Simulation summary

compound & space group & system & experiment & functional & remark & result \\
\hline
BeCd$_{2}$SeTe$_{2}$ & Imm2 & V$_{Te}^{×}$ (next to 2 Be and 2 Cd), supercell of 30 atoms & - & MN12-SX & - & calculated widest gap in the density of states around E$_{F}$ 2.175 eV; calculated occupied-unoccupied gap 2.175 eV \\
tin monosulfide (SnS) & I4/m & (100) facet, 11.1 Å slab & bulk SnS (orthorhombic): band gap 1.09 eV (indirect, bulk) & DFT-HSE06 & - & calculated band gap 1.9 eV \\
VPt3S3Se5 & Cm & sheet, 1 layer & - & r2SCAN+D3(BJ) & - & mean distance to the closest neighbouring atom 2.418 Å; thickness d from the bottommost to the topmost atom 3.111 Å; cell parameter a 3.573 Å; cell parameter along the b axis 12.17 Å \\
InGa$_{2}$AlSb$_{4}$ & I$\bar{4}$2m & Si$_{Al}$, sublattice concentration 1/5 & - & DFT-HSE06 & doubtful: it includes the strain energy of another functional's geometry & energy of substitution 1.5 eV \\
Sc2TiAs3 & I4/mmm & - & - & DFT-r2SCAN & - & average volume per atom 19 A^3/atom \\
(10$\bar{1}$0)-oriented La$_{6}$ZnBi$_{2}$ surface & P$\bar{6}$2m & 7.5 Å slab & - & DFT-PBEsol & - & WF 2.8 eV \\
Pb$_{3}$GeSi$_{4}$C$_{4}$Sn$_{4}$ & C2 & - & - & SevenNet-0 (machine-learned potential) & doubtful: it relaxed to a cell whose proportions differ from the given one's by over 8% & average volume per atom 21 A^3/atom \\
Ir4Co & - & (0001) film, about 11 Å thick ({111} on the underlying cubic axes), with Rh for the outermost Ir & - & LDA+SOC & - & density of electronic states g(E) within roughly 0.2 eV on either side of the Fermi level 1.469 states/eV per atom; largest local magnetic moment (spin contribution) 1.301 μB; maximum absolute site-resolved orbital moment m$_{orb}$ 0.095 μB \\
MgZn$_{3}$Sn$_{2}$SO$_{7}$ & Cm & pair in the middle configuration & - & DFT-HSE06 & - & calculated widest gap in the density of states around E$_{F}$ 2.767 eV; calculated occupied-unoccupied gap 2.767 eV; E(pair) − E(isolated defects) -0.856 eV \\
A15 V3Au & Pm-3n & Al substituting for Au, 1 in 8 & - & DFT-PBEsol & - & energy of substitution -0.8 eV \\
ZrIr$_{3}$Ge$_{4}$ & Pm & - & - & DFT-PBEsol & - & average volume per atom 16 A^3/atom \\
ZrRuCo$_{4}$ & F$\bar{4}$3m & - & - & PBEsol+DMFT & - & calculated band gap 0.0 eV \\
MgSc$_{2}$Ge$_{2}$ & P4/mbm & V$_{Mg}^{×}$, supercell of 30 atoms & - & r2SCAN+SOC & - & density of electronic states g(E) within roughly 0.4 eV on either side of the Fermi level 0.406 states/eV per atom \\
(110)-oriented Sc$_{3}$Te$_{4}$ surface & C2/m & 3.9 Å slab & - & DFT (LDA) & - & density of electronic states g(E) within roughly 0.2 eV on either side of the Fermi level 1.172 states/eV per atom \\
(010)-oriented BaCuSbSe$_{3}$ surface & P2$_{1}$/m & 8.2 Å slab & - & DFT-HSE06 & - & calculated direct gap E$_{g}$,dir 1.837 eV \\
Au3Zn & P-6m2 & (11-20) surface, 8.7 Å film & - & DFT-PBEsol & - & WF 4.8 eV \\
(110)-oriented Au$_{3}$Ag$_{2}$Sn$_{2}$ surface & C2/m & 7.6 Å slab & - & DFT-PBEsol & doubtful: the cells may differ in a second way, such as a distortion that only some of them made, so their differences needn't come from the stated change & WF 4.4 eV \\
(010)-oriented In$_{5}$Se surface & Cm & 5.8 Å slab & - & DFT (LDA) & - & WF 4.1 eV \\
LiCeCu$_{2}$P$_{2}$ & - & (11$\bar{2}$0) slab, ≈8-Å-thick layer & - & DFT-PBEsol & - & WF 3.4 eV \\
SiS2-type beryllium bromide & - & Se$_{Br}$, 12.5% Se doping & - & rev-vdW-DF2 & - & total spin magnetic moment of the cell 1 μB; largest local magnetic moment (spin contribution) 0.464 μB \\
Ta$_{5}$Nb$_{3}$N$_{6}$ & C2/m & - & - & DFT-PBEsol & - & bulk elastic modulus 321 GPa \\
HfTiS2Se2 & C2/m & sheet, 2 layers & - & DFT (LDA) & doubtful & WF 5.8 eV \\
Hf$_{2}$IrCo$_{2}$ & - & (100) slab, roughly 10 angstroms thick, using the ordered phase's crystallographic axes & - & HSEsol & - & calculated band gap 0.0 eV \\
(010)-oriented La$_{3}$Pt$_{2}$NiZnSn$_{2}$ surface & Amm2 & 12.9 Å slab & - & r2SCAN+rVV10 & - & WF 2.7 eV \\